| formula | symmetry | method | remark | top optical phonon [cm⁻¹] |
|---|---|---|---|---|
| Ba$_{4}$As$_{2}$Se | Fd$\bar{3}$m | r2SCAN+rVV10 | without LO-TO splitting | 158 |
| Er3CuGeS7 | P63, no. 173 | r²SCAN | without LO-TO splitting | 422 |